DFT results

compound & case & functional & remark & result & observed \\
\hline
MoGe$_2$(001) on BaCO$_3$(001) & - & r²SCAN+rVV10 & this method failed a lab check: work of separation & ideal work of separation 0.72 J/m² & - \\
amorphous SiO2/largely crystalline HfO2 with an oxide layer of 75% Lu and 25% Sc & - & r²SCAN & a learned potential made the glass & V$_{th}$ shift -0.256 V; thickness gain 2.393 Å; relative energy per cation (crystalline oxide = 0) 0.218 eV & - \\
Hf$_2$Ni contact to AlSb(001) & - & r²SCAN & - & specific interfacial energy 0.23 J/m² & - \\
CoAl(110) coating on BaO(110) & - & r²SCAN+rVV10 & this method failed a lab check: a work of adhesion's change between two substrates & ideal work of separation 1.21 J/m²; work of adhesion (lesser of the work of separation and twice the metal surface energy) 1.21 J/m²; contact angle 123 ° & - \\
R-3m Bi(0001) on P4/nmm SnO(001) & - & r²SCAN+rVV10 with HSE06 band edges & this method failed a lab check: a barrier's change between two metals on one substrate & Schottky barrier Φ$_n$ -0.13 eV; Schottky barrier Φ$_p$ 0.38 eV & - \\
Ta$_3$N$_5$(001) on RbTmO$_2$(10$\bar{1}$4) & - & r²SCAN+rVV10 & - & ideal work of separation 1.44 J/m²; smallest cross-interface atomic separation 1.99 Å; interface dipole potential 3.04 eV & - \\
ScSi contact to Si(111), with Sn segregated at the interface & - & r²SCAN with HSE06 band edges & this method failed its lab check & Schottky barrier Φ$_n$ 0.42 eV; Schottky barrier Φ$_p$ 0.70 eV & - \\
Zn$_{0.4375}$Cd$_{0.5625}$Se$_{0.75}$Te$_{0.25}$/InP interface on a (110) InP substrate & - & HSE06 + SOC & this method failed a lab check: barrier for electrons & E$_c$(InP) - E$_c$(Zn$_{0.4375}$Cd$_{0.5625}$Se$_{0.75}$Te$_{0.25}$) -0.034 eV & - \\
PtAl$_2$ contact to ZnO(0001) & - & r²SCAN & - & specific interfacial energy -2.31 J/m² & - \\
Pt$_3$Pb contact to ZnO(000$\bar{1}$) & - & r²SCAN & - & specific interfacial energy 0.75 J/m² & - \\
a-Al$_{0.9}$Ta$_{0.1}$O$_{1.16}$N$_{0.29}$ deposited on ML WS$_2$ & - & r²SCAN with hybrid band edges & a learned potential made the glass; this method failed its lab check & conduction band offset (CBO, Al$_{0.9}$Ta$_{0.1}$O$_{1.16}$N$_{0.29}$ relative to WS$_2$) 1.602 eV; valence band offset (VBO, hole barrier) 2.16 eV & - \\
LiOH(001) on Si(100) & - & r²SCAN+rVV10 with HSE06 band edges & - & E$_v$(LiOH) - E$_v$(Si) -1.41 eV; E$_c$(LiOH) - E$_c$(Si) 3.66 eV & - \\
Nb$_3$B$_4$(001) on AlGaAs$_2$(112) [zincblende (110)] & - & r²SCAN+rVV10 & this method failed a lab check: work of separation & ideal work of separation 2.86 J/m² & - \\
ThGe(100)/FeP$_2$(001) & - & r²SCAN+rVV10 with HSE06 band edges & this method failed a lab check: a barrier's change between two metals on one substrate & Schottky barrier Φ$_n$ 0.82 eV; Schottky barrier Φ$_p$ 0.79 eV & - \\
CaSi contact to Si(001), with Se segregated at the interface & - & r²SCAN & - & specific interfacial energy 0.28 J/m² & - \\
P213 PtAl(100) on R-3 MgTiO3(10-14) & - & r²SCAN+rVV10 with HSE06 band edges & this method failed a lab check: a barrier's change between two metals on one substrate & Schottky barrier Φ$_n$ 0.81 eV; Schottky barrier Φ$_p$ 4.46 eV & - \\
1L-MoSe$_2$/1L-TeO$_2$ & - & HSE06 with r²SCAN's spin-orbit shift & - & calculated band gap E$_g$ of TeO$_2$ 3.665 eV; calculated band gap E$_g$ of MoSe$_2$ 1.795 eV & - \\
CuPd(110) on MgCO3(10−14) (calcite structure) & - & r²SCAN+rVV10 & this method failed a lab check: a work of adhesion's change between two substrates & ideal work of separation 0.60 J/m²; work of adhesion (lesser of the work of separation and twice the metal surface energy) 0.60 J/m²; contact angle 134 ° & - \\
VRh$_3$(110) on MgSc$_2$S$_4$(110) & - & r²SCAN+rVV10 & this method failed a lab check: work of separation & ideal work of separation 2.17 J/m² & - \\
I-43d Y2C3(100) on P4/nmm SnO(001) & - & r²SCAN+rVV10 & this method failed a lab check: work of separation & ideal work of separation 0.74 J/m² & - \\
ZnCdSe (Zn fraction 0.8125)/Ge interface on a (110) Ge substrate & - & HSE06 + SOC & this method failed a lab check: barrier for electrons & E$_c$(Ge) - E$_c$(Zn$_{0.8125}$Cd$_{0.1875}$Se) 0.076 eV & - \\
amorphous La0.7Ta0.3O1.8 on 4H-SiC & - & r²SCAN & a learned potential made the glass & density of the insulating layer 6.672 g/cm^3; optical dielectric constant of the insulator 4.055 & - \\
AgMg(110) coating on TiSi-terminated Ti$_5$Si$_3$(10$\bar{1}$1) & - & r²SCAN+rVV10 & - & ideal work of separation 2.39 J/m²; work of adhesion (lesser of the work of separation and twice the metal surface energy) 2.18 J/m²; contact angle 0 °; interlayer distance at the interface 1.41 Å & - \\
Hg$_{0.0625}$Zn$_{0.75}$Cd$_{0.1875}$S$_{0.75}$Te$_{0.25}$/Ge interface on a (110) GaAs substrate & - & HSE06 + SOC & this method failed a lab check: barrier for electrons & E$_c$(Ge) - E$_c$(Hg$_{0.0625}$Zn$_{0.75}$Cd$_{0.1875}$S$_{0.75}$Te$_{0.25}$) 0.053 eV & - \\
YGe$_3$(010) on TiAl(110) & - & r²SCAN+rVV10 & - & ideal work of separation 3.51 J/m²; smallest cross-interface atomic separation 2.68 Å; contact potential difference (CPD) 0.81 eV & - \\
nitrogen replacing silicon at the interface between MoSi$_2$(110) and Si(111) & incorporated dose: 1.95x10^14 at/cm2 & HSE & another sort of site lies lower; an idealized interface; the same calculation in r2SCAN failed its lab check & change in electron barrier height upon doping 0.13 eV & - \\
BeTe(110) on AlInAs$_2$(112) [zincblende (110)] & - & r²SCAN+rVV10 & - & work of separation W$_{sep}$ 1.37 J/m²; min. cross-interface atomic distance 2.22 Å; interface dipole energy 0.01 eV & - \\
V(110) coating on La$_2$SiO$_5$($\bar{1}$01) & - & r²SCAN+rVV10 & this method failed a lab check: a work of adhesion's change between two substrates & ideal work of separation 1.69 J/m²; work of adhesion (lesser of the work of separation and twice the metal surface energy) 1.69 J/m²; contact angle 115 ° & - \\
Fm-3m DyH2(110) on I4/mcm Ta5Ge3(110) & - & r²SCAN+rVV10 & - & ideal work of separation 2.70 J/m²; smallest cross-interface atomic separation 1.93 Å; contact potential difference (CPD) -3.02 eV & - \\
Os contact to SiGe(110) & - & r²SCAN with HSE06 band edges & - & Schottky barrier Φ$_n$ 0.54 eV; Schottky barrier Φ$_p$ 0.50 eV & - \\
a-Dy$_{0.9}$Si$_{0.1}$O$_{1.55}$ deposited on 4H-SiC & - & dielectric-dependent PBE0 & a learned potential made the glass; 4f levels left out & calculated E$_g$ of the dielectric 5.625 eV & - \\
Cr contact to InP(110) & - & r²SCAN with HSE06 band edges & this method failed a lab check: a barrier's change between two contacts on one III–V crystal; this method failed a lab check: a barrier's change between two nitrides or other such compounds on Si or Ge & Schottky barrier Φ$_n$ 0.39 eV; Schottky barrier Φ$_p$ 0.95 eV & Cr on InP: Schottky barrier for electrons 0.45 eV (300 K, n-type, highest reported value) \\